With DD-r2SCAN, we obtain for a vacant selenium site (Va_Se) in sphalerite ZnSe (μ_tot(q = +2) = 0 μB, μ_tot(q = +1) = 1 μB) (remark: one charge is never the lowest (negative U)) a mass-weighted displacement ΔQ between charge states +2 and +1 of 8.23 amu^½ Å and a peak atomic displacement for the +2/+1 charge-state pair of 0.84 Å.
Calculations on As on Si's site next to C on O's site in α-quartz SiO2 (P3221) (net spin 2 μB at charge +3 and 1 μB at charge +2, in a metastable form at charge +2) with hybrid DFT (HSE06) (remark: it has rearranged away from the named sites; one charge is never the lowest (negative U); the same atoms are lower as another defect; the spin is unsure; the pair isn't bound at some charges; an unsure charge correction) yield a mass-weighted displacement ΔQ between charge states +3 and +2 of 3.77 amu^½ Å and a peak atomic displacement for the +3/+2 charge-state pair of 0.37 Å.
With hybrid DFT (HSE06), we obtain for Cl on C's site next to interstitial H in 4H-SiC (P63mc) (on the quasi-cubic site of C, net spin 1 μB at charge +1 and 0 μB at charge 0, in a metastable form at charge 0) (remark: depends on the cell's size) a mass-weighted displacement ΔQ between charge states +1 and 0 of 1.05 amu^½ Å and a peak atomic displacement for the +1/0 charge-state pair of 0.14 Å.
With hybrid DFT (HSE06), we obtain for a cobalt atom occupying an aluminum lattice site (Co_Al) in rhombohedral perovskite LaAlO3 (total spin moment of 2 μB in the 0 charge state and 3 μB in the -1 charge state, with a metastable structure in the 0 charge state) (remark: a lower electronic state was found) a mass-weighted displacement ΔQ between charge states 0 and -1 of 1.73 amu^½ Å and a peak atomic displacement for the 0/-1 charge-state pair of 0.13 Å.
With HISS, we obtain for the boron–vacancy pair (Va_Ge–B_Ge) in diamond-cubic Ge (μ_tot(q = -1) = 0 μB, μ_tot(q = -2) = 1 μB) (remark: the spin is unsure; the pair isn't bound at some charges) a mass-weighted displacement ΔQ between charge states -1 and -2 of 2.94 amu^½ Å and a peak atomic displacement for the -1/-2 charge-state pair of 0.14 Å.
Calculations on Sn on Ga's site next to interstitial F in InGaZnO4 (P2/m) (with its cations ordered, net spin 1 μB at charge +1 and 0 μB at charge 0) with hybrid DFT (HSE06) yield a mass-weighted displacement ΔQ between charge states +1 and 0 of 5.10 amu^½ Å and a peak atomic displacement for the +1/0 charge-state pair of 0.61 Å.
Calculations on a hafnium–carbon defect pair (Hf_Si–C_Si) in beta-Si3N4 (μ_tot(q = -2) = 0 μB, μ_tot(q = -3) = 1 μB) with DD-r2SCAN (remark: it has rearranged away from the named sites) yield a mass-weighted displacement ΔQ between charge states -2 and -3 of 1.25 amu^½ Å and a peak atomic displacement for the -2/-3 charge-state pair of 0.14 Å.
Calculations on an arsenic atom occupying an oxygen lattice site (As_O) in zincite (ZnO) (total spin moment of 1 μB in the +2 charge state and 2 μB in the +1 charge state, with a metastable structure in the +2 charge state) with HISS (remark: one charge is never the lowest (negative U); a lower electronic state was found) yield a mass-weighted displacement ΔQ between charge states +2 and +1 of 2.99 amu^½ Å and a peak atomic displacement for the +2/+1 charge-state pair of 0.20 Å.
Calculations on N on O's site next to a vacancy of O in alpha-Al2O3 (R-3c) (net spin 0 μB at charge +1 and 1 μB at charge 0) with hybrid DFT (HSE06) yield a mass-weighted displacement ΔQ between charge states +1 and 0 of 1.88 amu^½ Å and a peak atomic displacement for the +1/0 charge-state pair of 0.20 Å.
With hybrid DFT (HSE06), we obtain for N on O's site near the interface of amorphous Al2O3 on amorphous InGa3Zn2O8 (1.1 Å into the amorphous InGa3Zn2O8 from interface 1, at a site bonded to 2 Ga + 1 In) (remark: one site in one model; includes a wider rearrangement of the stack; not converged with the cell's size; an unsure charge correction; its depth differs with its charge; this method missed its lab check; includes rebonding) a mass-weighted displacement ΔQ between charge states +4 and +3 of 19.9 amu^½ Å.
With hybrid DFT (HSE06), we obtain for an arsenic atom occupying a gallium lattice site (As_Ga) in zinc blende GaP (μ_tot(q = +2) = 0 μB, μ_tot(q = +1) = 1 μB) (remark: the same atoms are lower as another defect) a mass-weighted displacement ΔQ between charge states +2 and +1 of 1.42 amu^½ Å and a peak atomic displacement for the +2/+1 charge-state pair of 0.09 Å.
Calculations on Al vacancy close to the Al0.25Ga0.75N(0001)/Al2O3 interface (d = 3.4 Å from interface 1 into Al0.25Ga0.75N, (0001) Ga-face of Al0.25Ga0.75N abutting Al2O3, NN: 4 N) with hybrid DFT (HSE06) (remark: one site in one model; the defect moves or rebonds away from this site; a broken-symmetry spin state; this method missed its lab check; includes rebonding) yield a mass-weighted displacement ΔQ between charge states +3 and +1 of 12.1 amu^½ Å.
With DFT (r2SCAN), we obtain for a platinum–boron defect pair (Pt_Si–B_Si) in diamond cubic Si (μ_tot(q = 0) = 1 μB, μ_tot(q = -1) = 0 μB) a mass-weighted displacement ΔQ between charge states 0 and -1 of 1.17 amu^½ Å and a peak atomic displacement for the 0/-1 charge-state pair of 0.06 Å.
Calculations on a substitutional vanadium impurity in diamond (C) (μ_tot(q = +1) = 0 μB, μ_tot(q = 0) = 1 μB) with DD-r2SCAN yield a mass-weighted displacement ΔQ between charge states +1 and 0 of 4.00 amu^½ Å and a peak atomic displacement for the +1/0 charge-state pair of 0.52 Å.
With HISS, we obtain for a nitrogen atom occupying an oxygen lattice site (N_O) in m-ZrO2 (on O bonded to 4 Zr at 2.21 Å on average, magnetization 1 μB per cell at charge 0 and 0 μB per cell at charge -1, not the lowest-energy form at charge 0) (remark: one charge is never the lowest (negative U)) a mass-weighted displacement ΔQ between charge states 0 and -1 of 2.49 amu^½ Å and a peak atomic displacement for the 0/-1 charge-state pair of 0.18 Å.
Calculations on a chromium atom occupying a boron lattice site (Cr_B) in c-BN (μ_tot(q = 0) = 3 μB, μ_tot(q = -1) = 4 μB) with DFT (r2SCAN) yield a mass-weighted displacement ΔQ between charge states 0 and -1 of 0.90 amu^½ Å and a peak atomic displacement for the 0/-1 charge-state pair of 0.10 Å.
With DD-r2SCAN, we obtain for Pt on In's site in zinc-blende InP (F-43m) (net spin 2 μB at charge +1 and 3 μB at charge 0) (remark: the spin is unsure) a mass-weighted displacement ΔQ between charge states +1 and 0 of 2.08 amu^½ Å and a peak atomic displacement for the +1/0 charge-state pair of 0.09 Å.
Calculations on a twofold-coordinated O with a dangling bond (bonded to two Hf) near the a-HfO2/monolayer-WS2 interface (depth in a-HfO2 = 1.2 Å, relative to interface 1) with HSE06+D3(BJ) (remark: one site in one model; one charge is only metastable; the glass itself may hold the carrier; this method missed its lab check; includes rebonding) yield a mass-weighted displacement ΔQ between charge states 0 and -1 of 9.1 amu^½ Å.
With hybrid DFT (HSE06), we obtain for an As vacancy near the interface of Al2O3 on As-terminated In0.5Ga0.5As(001) (IF 1, upper As-terminated (001) In0.5Ga0.5As face against Al2O3, depth 9.7 Å in In0.5Ga0.5As, NN: 2 Ga, 2 In) (remark: one site in one model; one charge is only metastable; the defect moves or rebonds away from this site; not converged with the cell's size; this method missed its lab check; includes rebonding) a mass-weighted displacement ΔQ between charge states -1 and -3 of 13.1 amu^½ Å.
Calculations on extra H atom at an interstitial site near the amorphous La2O3/amorphous SiO2 interface (at a depth of 2.8 Å in amorphous La2O3 from interface 1, bonded to 1 La + 1 O for q = +1 and to 4 La for q = -1) with hybrid DFT (HSE06) (remark: one site in one model; not converged with the cell's size; its depth differs with its charge; this method missed its lab check; includes rebonding) yield a mass-weighted displacement ΔQ between charge states +1 and -1 of 17.0 amu^½ Å.
Calculations on a vacancy–selenium defect pair (Va_As–Se_As) in ZB GaAs (μ_tot(q = +1) = 1 μB, μ_tot(q = 0) = 0 μB) with hybrid DFT (HSE06) (remark: one charge is never the lowest (negative U)) yield a mass-weighted displacement ΔQ between charge states +1 and 0 of 11.24 amu^½ Å and a peak atomic displacement for the +1/0 charge-state pair of 0.89 Å.
With DD-r2SCAN, we obtain for a lanthanum atom occupying a hafnium lattice site (La_Hf) in ordered Hf0.5Zr0.5O2 (Pc) (μ_tot(q = 0) = 1 μB, μ_tot(q = -1) = 0 μB) (remark: the same atoms are lower as another defect) a mass-weighted displacement ΔQ between charge states 0 and -1 of 3.28 amu^½ Å and a peak atomic displacement for the 0/-1 charge-state pair of 0.22 Å.
With hybrid DFT (HSE06), we obtain for an iron atom occupying a titanium lattice site (Fe_Ti) in rutile (TiO2) (μ_tot(q = -1) = 5 μB, μ_tot(q = -2) = 4 μB) (remark: depends on the cell's size) a mass-weighted displacement ΔQ between charge states -1 and -2 of 2.86 amu^½ Å and a peak atomic displacement for the -1/-2 charge-state pair of 0.11 Å.
Calculations on a hydrogen–nitrogen defect pair (H_i–N_O) in bixbyite In2O3 (total spin moment of 1 μB in the +1 charge state and 0 μB in the 0 charge state, with a metastable structure in the 0 charge state) with HISS (remark: one charge is never the lowest (negative U)) yield a mass-weighted displacement ΔQ between charge states +1 and 0 of 3.01 amu^½ Å and a peak atomic displacement for the +1/0 charge-state pair of 0.27 Å.